{"compound": "Ba2Fe2O5", "space_group": "C2/c", "method": "r²SCAN+U", "energy above the convex hull [meV atom⁻¹]": 21, "density [g/cm³]": 5.30}
{"compound": "Ba₆Ga₃O", "space_group": "P2₁", "method": "r2SCAN meta-GGA", "density of electronic states at ε_F [per eV per atom]": 0.30}
{"compound": "MnAgGa2", "space_group": "P4/mmm", "method": "r2SCAN meta-GGA", "logarithmic derivative of the magnetic moment with respect to volume": 0.76, "bulk modulus (K) [GPa]": 87.0}
{"compound": "Y4Ag3Ga", "space_group": "R-3m", "method": "r2SCAN meta-GGA", "E_form [eV per atom]": -0.42}